Simulation summary

| Crystal | Symmetry | Case | Functional | Remark | Result |
|---|---|---|---|---|---|
| CdCu2SiSe4 | I-42m | antimony on the selenium site (Sb_Se), 1 in 16 | SevenNet-l3i5 (machine-learned potential) | - | substitution energy E_sub 1.34 eV |
| InAlBr6 | C2 | - | HSE06+D3 | - | calculated bandgap 4.03 eV |
| AlInPSb | Cc | (010) surface plane, 17.0 Å film | PET-OMat-S (machine-learned potential) | - | surface energy per unit area 0.52 J/m^2 |
| WPtSrO6 | P312 | (11-20) surface plane, 7.9 Å film | DFT (r2SCAN) | doubtful: a missing or small moment may come from starting with too little spin, or none | IP 5.95 eV |